Calculated properties

Within r2SCAN ΔSCF on r2SCAN+rVV10 geometries, an S atom (in C2H5S; bonded to C, and to 3 W of the surface) of the adsorbed product of the step EtSH → SEt* + H* (EtSH dissociates at a bond to H) on bare W(110) (coverage 0.88 per nm²) (remark: not checked against measurements; the product may have lower forms) is found to have a core-level S 2p3/2 binding-energy shift (relative to S bonded to H and C in gaseous EtSH, after adding the adsorbate-free surface's work function) of -1.37 eV, an initial-state part of the S 2p3/2 shift (relative to S bonded to H and C in gaseous EtSH, after adding the adsorbate-free surface's work function) of 2.30 eV and a final-state (screening) part of the S 2p3/2 shift (relative to S bonded to H and C in gaseous EtSH, after adding the adsorbate-free surface's work function) of -3.67 eV.
An S atom (bonded to H and C, and to 2 Co of the surface) of intact adsorbed EtSH on clean Co(0001) (adsorbed at an areal density of 1.19/nm²) was studied in r2SCAN ΔSCF on r2SCAN+rVV10 geometries (remark: not checked against measurements; at best metastable, as a reacted form is lower), where its core-level S 2p3/2 binding-energy shift (relative to S bonded to H and C in gaseous EtSH, after adding the adsorbate-free surface's work function) equals -0.29 eV, its initial-state part of the S 2p3/2 shift (relative to S bonded to H and C in gaseous EtSH, after adding the adsorbate-free surface's work function) equals 3.02 eV and its final-state (screening) part of the S 2p3/2 shift (relative to S bonded to H and C in gaseous EtSH, after adding the adsorbate-free surface's work function) equals -3.31 eV.
An S atom (bonded to C, and to Ir of the surface) of intact adsorbed COS on Ir(111) with a quarter monolayer of O adsorbed at fcc hollows in a (2×2) pattern (adsorbed at an areal density of 0.98/nm²) was studied in r2SCAN ΔSCF on r2SCAN+rVV10 geometries (remark: not checked against measurements; at best metastable, as a reacted form is lower), where its S 2p3/2 binding energy shift relative to S bonded to C in gas-phase COS (work function of the adsorbate-free surface added) equals -3.81 eV, its initial-state S 2p3/2 chemical shift referenced to C-bonded S in the free COS molecule, after adding the surface's pre-adsorption work function equals 0.37 eV and its final-state effect on the S 2p3/2 core-electron binding energy shift from S bonded to C in gaseous COS, with energy scales aligned by adding the adsorbate-free surface's work function equals -4.18 eV.
Within r2SCAN ΔSCF on r2SCAN+rVV10 geometries, an S atom (in F3S; bonded to 3 F, and to 2 Ru of the surface) of reacted SF4 (split into F3S (on Ru) and F (on Ru)) on bare Ru(0001) (coverage 0.99 per nm²) (remark: not checked against measurements; other products may be lower) is found to have a S 2p3/2 binding energy shift relative to S bonded to 4 F in gas-phase SF$_{4}$, with the work function of the adsorbate-free surface added of -6.33 eV, an initial-state contribution to ΔCEBE(S 2p3/2) w.r.t. S bonded to 4 F in an isolated SF$_{4}$ molecule, with the work function φ of the adsorbate-free slab added of -1.54 eV and a S 2p3/2 binding-energy shift due to final-state effects, relative to sulfur bonded to 4 fluorine atoms in gaseous SF$_{4}$, after adding the work function of the surface without adsorbates of -4.79 eV.
An S atom (bonded to H and C, and to Hf of the surface) of intact adsorbed BuSH on amorphous HfO2 with 6.7 OH per nm² (coverage 0.84 per nm²) was studied in PBEsol ΔSCF on r2SCAN+rVV10 geometries (remark: not checked against measurements; one small patch, and a learned potential made the glass), where its core-level S 2p3/2 binding-energy shift (relative to S bonded to H and C in gaseous BuSH) equals -0.96 eV.
An S atom (bonded to H and C, and to Ti of the surface) of intact adsorbed MeSH on bare C54-TiSi2(001) (coverage 0.64 per nm²) was studied in r2SCAN ΔSCF on r2SCAN+rVV10 geometries (remark: not checked against measurements; the thin slab distorts; the surface is metastable, as it has a lower form), where its core-level S 2p3/2 binding-energy shift (relative to S bonded to H and C in gaseous MeSH, after adding the adsorbate-free surface's work function) equals -1.63 eV, its initial-state part of the S 2p3/2 shift (relative to S bonded to H and C in gaseous MeSH, after adding the adsorbate-free surface's work function) equals 1.39 eV and its final-state (screening) part of the S 2p3/2 shift (relative to S bonded to H and C in gaseous MeSH, after adding the adsorbate-free surface's work function) equals -3.02 eV.
An S atom (bonded to H and C, and to Ti of the surface) of intact adsorbed BuSH on clean TiN(100) surface (adsorbed at an areal density of 0.86/nm²) was studied in PBEsol ΔSCF on r2SCAN+rVV10 geometries (remark: not checked against measurements), where its core-level S 2p3/2 binding-energy shift (relative to S bonded to H and C in gaseous BuSH, after adding the adsorbate-free surface's work function) equals -1.87 eV.
An S atom (bonded to O and 2 Cl, and to Co of the surface) of intact adsorbed SOCl2 on uncovered (111) face of CoSi$_{2}$ with a terminal silicon–cobalt–silicon trilayer (adsorbed at an areal density of 0.91/nm²) was studied in r2SCAN ΔSCF on r2SCAN+rVV10 geometries (remark: not checked against measurements; at best metastable, as a reacted form is lower), where its S 2p3/2 CLS after adding the surface's pre-adsorption work function (ref. S bonded to O and 2 Cl in SOCl$_{2}$ gas) equals -3.55 eV, its initial-state part of the S 2p3/2 shift (relative to S bonded to O and 2 Cl in gaseous SOCl2, after adding the adsorbate-free surface's work function) equals 0.28 eV and its final-state (screening) part of the S 2p3/2 shift (relative to S bonded to O and 2 Cl in gaseous SOCl2, after adding the adsorbate-free surface's work function) equals -3.83 eV.
An S atom (in SH; bonded to H, and to Zn of the surface; accepting an H bond from O) of reacted H2S (split into SH (on Zn) and H (on O)) on hydroxylated (0001) slab of wurtzite ZnO (bridging OH: 5.6 nm⁻²) (adsorbed at an areal density of 0.92/nm²) was studied in PBEsol ΔSCF on r2SCAN+rVV10 geometries (remark: not checked against measurements; the slab has an unscreened polarization field; other products may be lower), where its S 2p3/2 chemical shift referenced to the sulfur atom bonded to 2 H in the free H$_{2}$S molecule equals -4.83 eV.
An S atom (in CH3OS; bonded to O and C, and to 2 Mo of the surface) of reacted MeSO3H (split into CH3OS (on Mo), O (on Mo) and OH (on Mo)) on clean Mo(110) (adsorbed at an areal density of 0.89/nm²) was studied in PBEsol ΔSCF on r2SCAN+rVV10 geometries (remark: not checked against measurements; other products may be lower), where its core-level S 2p3/2 binding-energy shift (relative to S bonded to 3 O and C in gaseous MeSO3H, after adding the adsorbate-free surface's work function) equals -5.44 eV.
An S atom (bonded to H and C, and to 2 Rh of the surface) of intact adsorbed BuSH on bare Rh(111) (coverage 1.01 per nm²) was studied in r2SCAN ΔSCF on r2SCAN+rVV10 geometries (remark: not checked against measurements; at best metastable, as a reacted form is lower), where its core-level S 2p3/2 binding-energy shift (relative to S bonded to H and C in gaseous BuSH, after adding the adsorbate-free surface's work function) equals 0.09 eV, its initial-state part of the S 2p3/2 shift (relative to S bonded to H and C in gaseous BuSH, after adding the adsorbate-free surface's work function) equals 3.49 eV and its final-state (screening) part of the S 2p3/2 shift (relative to S bonded to H and C in gaseous BuSH, after adding the adsorbate-free surface's work function) equals -3.40 eV.
An S atom (in CH3S; bonded to C, and to 2 Ru of the surface) of reacted MeSH (split into CH3S (on Ru) and H (on Ru)) on bare RuAl(110) (coverage 1.00 per nm²) was studied in PBEsol ΔSCF on r2SCAN+rVV10 geometries (remark: not checked against measurements; other products may be lower), where its core-level S 2p3/2 binding-energy shift (relative to S bonded to H and C in gaseous MeSH, after adding the adsorbate-free surface's work function) equals -2.27 eV.